Simulation summary

| formula | case | functional | remark | E_ads for reactive adsorption from the gas phase (negative if exothermic) [eV] |
|---|---|---|---|---|
| NbCl₅(ads) on bare monoclinic-phase HfO₂(1̄11) | coverage 0.76 per nm², reacted: split into NbCl4 (on Hf and O) and Cl (on Hf), 1 Nb-Cl bond opened | rev-vdW-DF2//r²SCAN+rVV10 | not checked against measurements; other products may be lower | -3.03 |